{"formula": "α-cristobalite SiO2(101) with a surface Si-CH3 density of 4.9 nm⁻²", "case": "etch step (*O)3Si(CH3) + HF(g) + H2O(g) → (*O)2SiF(CH3) + *OH + H2O(g) (HF breaking the Si-O back bond, with H2O as the proton's relay), in-plane cell area of 1.63 nm²", "xc": "r2SCAN+rVV10", "remark": "not checked against measurements", "pre-reaction coadsorption energy of the two molecules (negative values indicate binding) [eV]": -0.99, "relative energy of the separated products (separated reactants = 0) [eV]": 0.48, "ΔE_rxn (separated reactants → separated products, best site found) [eV]": -0.51, "relative energy of the adsorbed product state (separated reactants = 0) [eV]": 0.28}
{"formula": "Si0.5Ge0.5(100)-(2×1), with one H on each dimer atom", "case": "etch step (*Ge)(*Si)(*SiH)Ge(OH) + H2O(g) + H2O(g) → (*Si)(*SiH)Ge(OH)2 + *GeH + H2O(g) (H2O breaking the Ge-Ge back bond, with a second H2O as the proton's relay), at the Ge that starts bonded to O at 1.81, Si at 2.40, Si at 2.47 and Ge at 2.45 Å, whose 2.45 Å bond breaks, 1.22 nm² cell", "xc": "rev-vdW-DF2//r2SCAN+rVV10", "remark": "not checked against measurements; one random arrangement of the alloy", "pre-reaction coadsorption energy of the two molecules (negative values indicate binding) [eV]": -0.91, "relative energy of the separated products (separated reactants = 0) [eV]": 0.58, "relative energy of the adsorbed product state (separated reactants = 0) [eV]": 0.13, "E_des of the gaseous product [eV]": 0.45}
{"formula": "NH2/NH-terminated β-Si3N4(0001) (6.0 NH2/nm², 6.0 NH/nm²)", "case": "etch step (*N)SiF3 + HCl(g) + NH3(g) → *NH + NH3(g) + SiClF3(g) (HCl breaking the last Si-N back bond, with NH3 as the proton's relay; once the site has reacted with 2 HF), in-plane cell area of 1.50 nm²", "xc": "rev-vdW-DF2//r2SCAN+rVV10", "remark": "not checked against measurements; a proton is already shared or passed in the adsorbed state", "pre-reaction coadsorption energy of the two molecules (negative values indicate binding) [eV]": -1.71}
{"formula": "amorphous Si2N2O surface bearing 1.7 NH2 groups, 3.4 OH groups and 3.4 NH groups per square nanometer", "case": "etch step (*NH)(*O)SiF2 + HF(g) + H2O(g) → (*O)SiF3···*NH2 + H2O(g) (HF adding across the Si-N back bond, with H2O as the proton's relay; once the site has reacted with 1 HF), Si–F = 1.58/1.60 Å, Si–O = 1.62 Å and Si–N = 1.68 Å at the reacting Si before the step, 1.18 nm² supercell", "xc": "rev-vdW-DF2//r2SCAN+rVV10", "remark": "not checked against measurements; one patch of a glass that a learned potential made; one site of one small amorphous model; the surface is metastable, as it has a lower form", "pre-reaction coadsorption energy of the two molecules (negative values indicate binding) [eV]": -1.63}
{"formula": "GaAs(110) passivated by one OH on each outermost Ga and one H on each outermost As", "case": "etch step *Ga + *AsH + HF(g) + H2O(g) → *Ga-F + *AsH-H + H2O(g) (HF splitting its H-F bond over Ga and AsH, with H2O as the proton's relay), cell area 1.35 nm²", "xc": "HSE06-D3(BJ)//r2SCAN+rVV10", "remark": "not checked against measurements; the surface is metastable, as it has a lower form", "ΔE_co-ads of the two molecules prior to reaction (negative means binding) [eV]": -1.30, "ΔE_r from isolated reactants to desorbed products [eV]": 0.11}
{"formula": "GaN(0001) with Cl at three quarters of a monolayer relative to the top Ga layer", "case": "etch step *GaCl2 + *N + HF(g) + HF(g) → *GaCl2-F + *N-H + HF(g), where F is shared with Ga and Ga (HF splitting its H-F bond over GaCl2 and N, with a second HF as the proton's relay), cell area 1.05 nm²", "xc": "r2SCAN+rVV10", "remark": "not checked against measurements; the polar slab has an unscreened field", "ΔE_co-ads of the two molecules prior to reaction (negative means binding) [eV]": -1.21}
{"formula": "OH-terminated Si(111) (one OH per top-layer Si)", "case": "etch step (*Si)3Si(OH) + H2O(g) + H2O(g) → (*Si)2Si(OH)2 + *SiH + H2O(g) (H2O breaking the Si-Si back bond, with a second H2O as the proton's relay), in-plane cell area of 1.15 nm²", "xc": "HSE06-D3(BJ)//r2SCAN+rVV10 with a CCSD(T) cluster correction", "remark": "not checked against measurements", "pre-reaction coadsorption energy of the two molecules (negative values indicate binding) [eV]": -1.59, "relative energy of the separated products (separated reactants = 0) [eV]": -0.21, "relative energy of the adsorbed product state (separated reactants = 0) [eV]": -0.94}
{"formula": "fluorinated anatase TiO2(001), with 4.7 terminal F per nm²", "case": "etch step *TiF + *O + HF(g) + HF(g) → *TiF-F + *O-H + HF(g) (HF splitting its H-F bond over TiF and O, with a second HF as the proton's relay), 1.28 nm² cell", "xc": "rev-vdW-DF2//r2SCAN+rVV10", "remark": "not checked against measurements", "ΔE_co-ads of the two molecules prior to reaction (negative means binding) [eV]": -1.15, "ΔE_r from isolated reactants to desorbed products [eV]": -0.82, "reaction energy with products still adsorbed, relative to the separated reactants [eV]": -1.06, "energy to desorb the gaseous product [eV]": 0.24}
{"formula": "Ge(110) surface with each topmost Ge atom bonded to one H atom", "case": "etch step (*Ge)(*GeH)2GeF + HF(g) + HF(g) → (*GeH)2GeF2 + *GeH + HF(g) (HF breaking the Ge-Ge back bond, with a second HF as the proton's relay), in-plane cell area of 1.36 nm²", "xc": "HSE06-D3(BJ)//r2SCAN+rVV10", "remark": "not checked against measurements", "pre-reaction coadsorption energy of the two molecules (negative values indicate binding) [eV]": -0.85, "relative energy of the separated products (separated reactants = 0) [eV]": 0.12, "relative energy of the adsorbed product state (separated reactants = 0) [eV]": -0.24, "E_des of the gaseous product [eV]": 0.36}